DFT results

Compound & Space group & System & experiment & Functional & Remark & Result \\
\hline
intermetallic Co$_{2}$PdPtNi$_{8}$ & C2/m & - & - & rVV10 & doubtful: it includes the strain energy of another functional's geometry & enthalpy of mixing ΔH$_{mix}$ from the Cmmm end members CoPdNi$_{4}$ and CoPtNi$_{4}$ -1.999 meV atom⁻¹ \\
ordered MgS$_{0.5}$Te$_{0.5}$ & P3m1 & -1% uniaxial deformation along [0001] & - & HSE06 & - & mean atomic volume 27.7 Å³/atom \\
tetragonal scheelite BiVO4 & I41/a & -2% biaxial strain in the (001) plane & - & WC & - & calculated energy gap 2.05 eV \\
Na$_{2}$BaSiS$_{4}$ & I$\bar{4}$2m & - & - & PBEsol & without LO-TO splitting & top zone-centre optical mode 498 cm-1 \\
Ce$_{3}$CrN (cerium chromium nitride) & Pm$\bar{3}$m & - & - & r²SCAN & doubtful & K$_{0}$ 30 GPa \\
ScMnRuSi2 & I-4m2 & - & - & r²SCAN+rVV10 & - & N(E) within ~0.4 eV of E$_{F}$ 0.364 states/eV per atom; spin polarization ratio near the Fermi energy 15.27 %; maximum spin magnetic moment on a single atom 3.035 Bohr magnetons; enthalpy of mixing ΔH$_{mix}$ from the I4/mmm end members ScMn$_{2}$Si$_{2}$ and ScRu$_{2}$Si$_{2}$ -37.14 meV atom⁻¹ \\
Na2K3Br5 & C2/m & - & - & r²SCAN & - & electron effective mass m* 0.37 mₑ \\
LiSrAs (lithium strontium arsenide) & P6$_{3}$/mmc & - & - & PET-OMat-S (machine-learned potential) & - & formation energy from the elements -1.02 eV atom⁻¹ \\
Co$_{3}$NiV$_{2}$Si$_{6}$ (cobalt nickel vanadium silicide) & Fmm2 & - & - & PET-OMat-S (machine-learned potential) & - & formation energy from the elements -0.46 eV atom⁻¹ \\
zinc-blende ZnSe & - & +2.25% axial strain along [110] at fixed cross-section & unstrained ZnSe (cubic, F-43m): band gap 2.8 eV & GLLB-SC & - & calculated minimum vertical band gap 2.095 eV \\
rock-salt indium monotelluride & - & +4.5% [001]/[110] shear strain & - & PBEsol+SOC & - & N(E) within ~0.2 eV of E$_{F}$ 0.469 states/eV per atom; mean Fermi speed 9.784 10⁵ m/s; strain energy 2.627 meV atom⁻¹; shearing stress 0.630 GPa \\
CsAg2CeCl6 & R3 & in the unit cell of CsNa2CeCl6 & - & HSE06 & - & total magnetic moment per atom 0.10 μB/atom \\
intermetallic Au$_{2}$AgAl & R$\bar{3}$m & - & - & r²SCAN+D3(BJ) & - & mean atomic volume 16.8 Å³/atom \\
Sr$_{2}$HfZrO$_{6}$ (strontium hafnium zirconium oxide) & I4/m & - & - & mBEEF & doubtful: the cell and its end members may not have kept one structure & enthalpy of mixing ΔH$_{mix}$ from the I4/mcm end members SrHfO$_{3}$ and SrZrO$_{3}$ -0.134 meV atom⁻¹ \\
BaSI & Immm & - & - & MVS & - & electron effective mass m* 0.81 mₑ \\
Cd$_{2}$HgZnTeSe$_{2}$S & Pm & - & - & SevenNet-l3i5 (machine-learned potential) & - & Voigt–Reuss–Hill shear modulus 14.69 GPa; VRH-averaged elastic modulus E 39.70 GPa; maximum zone-centre phonon frequency ω$_{max}$ of the modelled cell 244.1 cm-1; enthalpy of mixing ΔH$_{mix}$ from the Pmm2 end members Cd$_{2}$HgZnSe$_{3}$S and Cd$_{2}$HgZnTe$_{3}$S 6.579 meV atom⁻¹; Poisson's ratio ν$_{H}$ in the Hill approximation 0.351; polycrystalline longitudinal elastic wave velocity v$_{l}$ 3.321 km/s \\
ordered SrSe$_{0.75}$S$_{0.25}$ & Pm$\bar{3}$m & - & - & PET-OMat-S (machine-learned potential) & - & mean atomic volume 30.5 Å³/atom \\
intermetallic Nb$_{2}$VMn$_{3}$ & P4/mmm & - & - & HSE06 & - & K$_{0}$ 242 GPa \\
CdHg2In3Sb3Se3 & Cm & - & - & LDA & doubtful: it includes the strain energy of another functional's geometry & formation energy from the elements -0.18 eV atom⁻¹ \\
ordered ScSb$_{0.5}$As$_{0.5}$ & R$\bar{3}$m & - & - & r²SCAN & - & single-crystal elastic constant C13 56.60 GPa; single-crystal elastic constant C33 130.7 GPa; single-crystal elastic constant C44 62.85 GPa; Poisson's ratio ν$_{H}$ in the Hill approximation 0.247; polycrystalline longitudinal elastic wave velocity v$_{l}$ 5.280 km/s; speed of sound (shear waves, polycrystal) 3.059 km/s \\
YCuIn5 & P4/mmm & - & - & r²SCAN & - & wavenumber of the lowest-lying optical phonon at the Brillouin zone centre (negative if imaginary) 62.18 cm-1 \\
MoGaAs (molybdenum gallium arsenide) & P4/nmm & - & - & r²SCAN+SOC & - & calculated energy gap 0.00 eV \\
ScKTe$_{2}$ (scandium potassium telluride) & R3m & - & - & GW (G₀W₀@r²SCAN) & - & calculated minimum vertical band gap 2.428 eV \\
Ba2TlNbO6 & Fm-3m & - & - & SCAN & - & mean atomic volume 14.9 Å³/atom \\